Simulation summary

GeInSb2 (R-3m); PET-OMat-S (machine-learned potential); lowest optical phonon at the zone centre (negative if imaginary): 70.61 cm⁻¹
O2PdRb2 (Cmc21); r2SCAN; formation energy: -1.11 eV per atom
Co4NbNi (F-43m); r2SCAN (remark: without LO-TO splitting); highest zone-center phonon: 390 cm⁻¹
Cl6KLiPd (P312); AM05; mean electronic relative permittivity: 3.520; long-wavelength refractive index (mean over directions): 1.876
AsGaInSb (I212121); WC; calculated band gap: 0.00 eV
CuGa2LiS2Se2 (C2), -2.4% biaxial strain in the (010) plane; r2SCAN (remark: without LO-TO splitting); highest zone-center phonon: 426 cm⁻¹
PdS2V (P-6m2); HSE06; lowest optical phonon at the zone centre (negative if imaginary): 112.3 cm⁻¹
AgAuPbO2 (C2/c); BEEF-vdW; hole mass (harmonic mean over directions): 0.689 m_e
B2La2NiPtRh4 (I4/mmm); HSE06; formation energy: -0.86 eV per atom
C2HfNZr2 (P-3m1); HSE06 (remark: doubtful: it includes the strain energy of another functional's geometry); formation energy: -1.36 eV per atom
1T-TiSe2 (P-3m1), +3.6% uniaxial strain along [11-20], other dimensions held; rVV10 (remark: without LO-TO splitting); highest zone-center phonon: 267 cm⁻¹
AuRb (Fm-3m); PET-OMAD-S (machine-learned potential) (remark: without LO-TO splitting); highest zone-center phonon: 69 cm⁻¹
CuHfInPd (F-43m); r2SCAN+rVV10; density of states within about 0.2 eV of the Fermi level: 0.356 states/eV per atom; mean Fermi velocity: 5.453 10⁵ m/s
As3BIn4Sb2 (Cm); r2SCAN; mean distance from As to its nearest neighbour: 2.447 Å
hawleyite (CdS), +1.5% uniaxial strain along [111], other dimensions held; DD-r2SCANH; calculated band gap: 2.37 eV; vs lab value: unstrained CdS (sphalerite, F-43m): band gap 2.42 eV (298 K)
Mg4Te3S (Cm); r2SCAN (remark: without LO-TO splitting); highest zone-center phonon: 309 cm⁻¹
Ag4HfMg (Cmmm), at 6 GPa; HSE03; calculated band gap: 0.00 eV
Ge3LuPt (I4mm); r2SCAN-L; volume: 19.5 Å³ per atom
CdPt5 (P4/mmm); HSE12; calculated band gap: 0.00 eV
Sn4SiGe3 (Pmm2), +2.25% shear strain between [001] and [100]; PET-MAD-S 1.6 (machine-learned potential) (remark: without LO-TO splitting); highest zone-center phonon: 343 cm⁻¹
O3PbSi (Pm-3m); LDA; formation energy: -2.19 eV per atom; vs lab value: O3PbSi (phase not stated): formation enthalpy -1145.7 kJ/mol (298 K)
B6Sb5P (P31m); r2SCAN; volume: 16.8 Å³ per atom
Zr2C (P-3m1); BEEF-vdW; calculated band gap: 0.00 eV
half-Heusler MgPtSb, +0.5% biaxial strain in the (110) plane; PBEsol (remark: without LO-TO splitting); highest zone-center phonon: 240 cm⁻¹
MoO6TaV (P42nm); MACE-MPA-0 (machine-learned potential) (remark: not the ground state; without LO-TO splitting); highest zone-center phonon: 794 cm⁻¹
Au2CaSr (Fm-3m); HSE06; elastic constant C44: 14.42 GPa; Poisson's ratio (Hill average): 0.330; longitudinal speed of sound in a polycrystal: 2.777 km/s; transverse speed of sound in a polycrystal: 1.400 km/s; elastic Debye temperature: 156.8 K
GeO (P63mc); r2SCAN+rVV10; lowest optical phonon at the zone centre (negative if imaginary): 35.99 cm⁻¹
InB4N5 (Imm2); PET-OMat-S (machine-learned potential); formation energy: -0.60 eV per atom
Ag3In3Te5Se (Cm); optB88-vdW; density of states within about 0.4 eV of the Fermi level: 0.467 states/eV per atom
CaLi2Pt (P4/mmm); BLYP; resistivity times mean free path, ρλ (along c): 14.40 10⁻¹⁶ Ω m²
IrRhCdPb (F-43m), on the lattice of IrRhCdGa; PBEsol; density of states within about 0.2 eV of the Fermi level: 0.572 states/eV per atom; mean Fermi velocity: 4.276 10⁵ m/s
TiMoPd (P4/nmm); PET-OMAD-S (machine-learned potential) (remark: without LO-TO splitting); highest zone-center phonon: 280 cm⁻¹